DFT results

With r2SCAN+rVV10, we obtain for the trigonal La2O3(0001)/cubic BAs(110) interface, fit 3 a separation work of 1.17 J/m^2, a closest atomic contact across the interface of 1.43 angstrom and an interface dipole of -1.59 eV.
Calculations on the tetragonal CuAlSe2(110)/cubic NaCl(110) interface with r2SCAN+rVV10 yield a separation work of 0.687 J/m^2, a closest atomic contact across the interface of 2.30 angstrom and an interface dipole of 1.84 eV.
Calculations on Fm-3m LaP(100) on P42/mnm SnO2(100) with r2SCAN+rVV10 yield a separation work of 0.937 J/m^2, a closest atomic contact across the interface of 2.38 angstrom and an interface dipole of -1.83 eV.
With r2SCAN+rVV10, we obtain for the tetragonal Sn(110)/cubic LaPb3(110) interface, fit 3 a separation work of 1.29 J/m^2, a closest atomic contact across the interface of 3.03 angstrom and a work function difference (Sn minus LaPb3) of 1.26 eV.
Calculations on the cubic ZrB12(100)/orthorhombic Sr2Si(001) interface with r2SCAN+rVV10 (remark: this method failed a lab check: work of separation) yield a separation work of 2.02 J/m^2.
Calculations on the orthorhombic NiGe(101)/cubic K2O(111) interface with r2SCAN+rVV10 (remark: this method failed a lab check: work of separation) yield a separation work of 0.583 J/m^2.
Calculations on the cubic Al(110)/hexagonal PtSn(10-11) interface, fit 3 with r2SCAN+rVV10 yield a separation work of 3.14 J/m^2, a closest atomic contact across the interface of 2.43 angstrom and a work function difference (Al minus PtSn) of -0.852 eV.
Calculations on the monoclinic SnNb2O6(100)/orthorhombic Ca2SiO4(010) interface with r2SCAN+rVV10 yield a separation work of 1.21 J/m^2, a closest atomic contact across the interface of 2.06 angstrom and an interface dipole of 1.35 eV.
Calculations on P63mc ZnO(11-20) on Pna21 CdP2(100) with r2SCAN+rVV10 yield a separation work of 0.892 J/m^2, a closest atomic contact across the interface of 2.33 angstrom and an interface dipole of 0.324 eV.
With r2SCAN+rVV10, we obtain for the cubic ZnTe(110)/cubic AlAs(100) interface a separation work of 0.838 J/m^2, a closest atomic contact across the interface of 2.32 angstrom and an interface dipole of -1.17 eV.
With r2SCAN+rVV10, we obtain for the tetragonal RbAgO(101)/tetragonal SnO2(101) interface, fit 2 a separation work of 0.464 J/m^2, a closest atomic contact across the interface of 2.85 angstrom and an interface dipole of -2.65 eV.
Calculations on the cubic Au(100)/orthorhombic KAuO2(010) interface with r2SCAN+rVV10 (remark: this method failed a lab check: work of separation) yield a separation work of 0.381 J/m^2.
Calculations on the orthorhombic MoO3(100)/cubic TlBr(110) interface with r2SCAN+rVV10 yield a separation work of 0.220 J/m^2, a closest atomic contact across the interface of 2.90 angstrom and an interface dipole of 0.459 eV.
Calculations on I4/mmm In(101) on P-6m2 TaN(10-10), fit 4 with r2SCAN+rVV10 yield a separation work of 1.21 J/m^2, a closest atomic contact across the interface of 2.32 angstrom and a work function difference (In minus TaN) of -1.46 eV.
With r2SCAN+rVV10, we obtain for the rhombohedral TlBiTe2(0001)/cubic GaAs(111)B interface a separation work of 0.501 J/m^2, a closest atomic contact across the interface of 2.70 angstrom and an interface dipole of -1.11 eV.
Calculations on the rhombohedral LaCuO3(10-14)/cubic Al(110) interface with r2SCAN+rVV10 yield a separation work of 5.59 J/m^2, a closest atomic contact across the interface of 1.72 angstrom and a work function difference (LaCuO3 minus Al) of 1.56 eV.
With r2SCAN+rVV10, we obtain for the cubic Xe(100)/tetragonal Ag2ZnSnS4(001) interface a separation work of 0.193 J/m^2, a closest atomic contact across the interface of 3.34 angstrom and an interface dipole of -0.466 eV.
With r2SCAN+rVV10, we obtain for I4/mcm Zr2Ni(211) on P213 PtAl(110) a separation work of 4.01 J/m^2, a closest atomic contact across the interface of 2.46 angstrom and a work function difference (Zr2Ni minus PtAl) of -0.876 eV.
Calculations on the rhombohedral RbPrSe2(0001)/hexagonal WSe2(0001) interface with r2SCAN+rVV10 yield a separation work of 0.212 J/m^2, a closest atomic contact across the interface of 3.46 angstrom and an interface dipole of -1.78 eV.
With r2SCAN+rVV10, we obtain for Fm-3m Cu(111) on P-3m1 Mg3Sb2(0001) (remark: this method failed a lab check: work of separation) a separation work of 1.54 J/m^2.
Calculations on the hexagonal Zr(10-10)/tetragonal Ta2Se(001) interface with r2SCAN+rVV10 yield a separation work of 1.91 J/m^2, a closest atomic contact across the interface of 2.69 angstrom and a work function difference (Zr minus Ta2Se) of 0.144 eV.
With r2SCAN+rVV10, we obtain for the orthorhombic PbZrO3(001)/tetragonal MgGeAs2(001) interface a separation work of 1.08 J/m^2, a closest atomic contact across the interface of 1.99 angstrom and an interface dipole of -1.35 eV.
With r2SCAN+rVV10, we obtain for the tetragonal NbGa3(112)/tetragonal TiAl3(112) interface a separation work of 3.58 J/m^2, a closest atomic contact across the interface of 2.63 angstrom and a work function difference (NbGa3 minus TiAl3) of 0.121 eV.
With r2SCAN+rVV10, we obtain for the trigonal Ag2BaS2(0001)/rhombohedral Sb2Te3(0001) interface a separation work of 0.553 J/m^2, a closest atomic contact across the interface of 2.83 angstrom and an interface dipole of 0.418 eV.
Calculations on the cubic Li(100)/hexagonal NiAs(10-10) interface, fit 2 with r2SCAN+rVV10 yield a separation work of 2.21 J/m^2, a closest atomic contact across the interface of 2.32 angstrom and a work function difference (Li minus NiAs) of -1.97 eV.
Calculations on Pm-3m Cu3Au(110) on I4/mcm Nb5Ge3(110) with r2SCAN+rVV10 yield a separation work of 3.87 J/m^2, a closest atomic contact across the interface of 2.37 angstrom and a work function difference (Cu3Au minus Nb5Ge3) of 0.513 eV.
Calculations on P-3m1 Li2CeN2(0001) on P-3m1 Ge2Sb2Te5(0001) with r2SCAN+rVV10 yield a separation work of 0.420 J/m^2, a closest atomic contact across the interface of 2.72 angstrom and an interface dipole of -1.33 eV.
With r2SCAN+rVV10, we obtain for I-42d CuGaS2(110) on I-42d CuAlS2(110) a separation work of 1.49 J/m^2, a closest atomic contact across the interface of 2.26 angstrom and an interface dipole of -0.0677 eV.
With r2SCAN+rVV10, we obtain for the trigonal Co2AlSi2(01-11)/trigonal IrGe4(10-11) interface a separation work of 2.25 J/m^2, a closest atomic contact across the interface of 2.32 angstrom and a work function difference (Co2AlSi2 minus IrGe4) of 0.177 eV.
With r2SCAN+rVV10, we obtain for Fm-3m Pt(111) on Fm-3m CoSi2(111) a separation work of 4.35 J/m^2, a closest atomic contact across the interface of 2.26 angstrom and a work function difference (Pt minus CoSi2) of 0.567 eV.
With r2SCAN+rVV10, we obtain for the orthorhombic Cr3C(001)/orthorhombic Ba2ZnAs2(110) interface (remark: this method failed a lab check: work of separation) a separation work of 1.44 J/m^2.
Calculations on the cubic ScSe(100)/cubic Cu(100) interface, fit 2 with r2SCAN+rVV10 yield a separation work of 1.71 J/m^2, a closest atomic contact across the interface of 2.50 angstrom and a work function difference (ScSe minus Cu) of -1.71 eV.